compound; space group; functional; K0 [GPa]
LiAu3; Pm-3m; r2SCAN meta-GGA; 114